DFT results

hexagonal MoWS$_{2}$Se$_{2}$ (space group No. 187); SCAN (remark: doubtful: it includes the strain energy of another functional's geometry); ΔH$_{f}$: -0.8 eV/atom
orthorhombic Zn$_{4}$MgS$_{4}$Se (space group No. 44); PBEsol; volume per atom: 20 Å3/atom
orthorhombic In$_{6}$PSb$_{5}$ (space group No. 21), at 2 GPa; PBEsol (remark: without LO-TO splitting); ω$_{max}$(Γ): 302 cm^-1
ScPtAg2 (space group P4/mmm), at 10 GPa; PBEsol; lowest optical-branch frequency at the BZ center (negative for an imaginary mode): 107.6 cm^-1
orthorhombic WSi$_{2}$C$_{3}$ (space group No. 44), -0.75% uniaxial strain along [001]; r²SCAN (remark: without LO-TO splitting); ω$_{max}$(Γ): 789 cm^-1
cubic Mo$_{3}$Sb (space group No. 223); PET-OMat-S (machine-learned potential); G$_{Hill}$: 100.6 GPa; Young's modulus (Voigt–Reuss–Hill average): 260.2 GPa; elastic stiffness c11: 365.6 GPa; elastic stiffness c12: 132.6 GPa; elastic stiffness c44: 91.17 GPa; Hill-averaged Poisson ratio: 0.294
orthorhombic SnIn$_{3}$AgAu (space group No. 25), at 1.5 GPa; r²SCAN; lattice constant a: 4.647 Å; unit-cell edge length b: 4.657 Å; c-axis length: 6.567 Å; density: 8.973 g cm⁻³; mean nearest-neighbour distance: 2.843 Å; smallest first-neighbour distance of silver: 2.841 Å
rhombohedral OsRbF$_{6}$ (space group No. 166); PBEsol; G$_{Hill}$: 6.47 GPa; Young's modulus (Voigt–Reuss–Hill average): 16.86 GPa; elastic stiffness c11: 26.40 GPa; elastic stiffness c12: 12.12 GPa; elastic stiffness c13: 6.53 GPa; elastic stiffness c33: 26.06 GPa
rhombohedral In$_{6}$NP$_{4}$As (space group No. 146); WC (remark: doubtful: it includes the strain energy of another functional's geometry); ΔH$_{f}$: -0.1 eV/atom
InGaS2 (space group P3m1); rVV10; B$_{0}$: 33 GPa
tetragonal Zn$_{4}$SnSe$_{5}$ (space group No. 119); PBEsol; volume per atom: 25 Å3/atom
SnSi9 (space group R3m), on the lattice of GeSi9; HSE06 (remark: doubtful); theoretical minimum direct band gap: 1.102 eV